Calculated properties

Within a mean-field microkinetic model on RPBE//rev-vdW-DF2 (worse than guessing on published processes), thermal ALD of NiAl on Al-terminated NiAl(100) using Ni(Me-amd)2 followed by Al(CH3)3 (doses: 10 Pa for 2 s then 100 Pa for 10 s, with 5 s purges, Me-amd: N,N'-dimethylacetamidinate) (remark: this model missed its lab check; growth from the precursor alone may be false; the precursor already loosens a ligand as it lands; the model has no sink for the precursor's carbon, so any that stays limits growth; no growth of NiAl, with solid C favoured; that may be false, as this functional puts deposition too far uphill; the co-reactant alone keeps depositing its own metal; a gap in growth may be false, as a full layer can jam in the model) is found to have a net Al growth per cycle (300 °C) of 0.32 atoms/nm² and a net Ni growth per cycle (300 °C) of 0.00 atoms/nm².
thermal ALD of CuAl2 on Al/Cu-terminated θ-CuAl2(101) from Cu(dmap)2, then Al(CH3)3 (doses: 10 Pa for 2 s then 100 Pa for 10 s, with 5 s purges, dmap: 1-dimethylamino-2-propoxide) was studied in a mean-field microkinetic model on optB88-vdW//rev-vdW-DF2 (worse than guessing on published processes) (remark: this model missed its lab check; the precursor already loosens a ligand as it lands; the model has no sink for the precursor's carbon, so any that stays limits growth; saturation is unsure, as dense layers rebuild the surface; no growth of CuAl2; that may be false, as this functional puts deposition too far uphill), where its net Al growth per cycle (200 °C) equals 0.00 atoms/nm² and its net Cu growth per cycle (200 °C) equals 0.12 atoms/nm².
Within a mean-field microkinetic model on r²SCAN+rVV10//rev-vdW-DF2 (worse than guessing on published processes), thermal ALD of CuAl on Al/Cu-terminated η2-CuAl(001) (axes b < c < a) from Cu(P(CH3)3)(acac), then Al(CH3)3, then H2 (doses: 10 Pa for 2 s then 100 Pa for 10 s then 100 Pa for 10 s, with 5 s purges, acac: acetylacetonate) (remark: this model missed its lab check; growth from the precursor alone may be false; the model has no sink for the precursor's carbon, so any that stays limits growth; saturation is unsure, as dense layers rebuild the surface; growth, off the film's composition, with solid Al2O3 favoured; the co-reactant alone keeps depositing its own metal; not yet steady) is found to have a net Al growth per cycle (300 °C) of 0.68 atoms/nm² and a net Cu growth per cycle (300 °C) of 0.41 atoms/nm².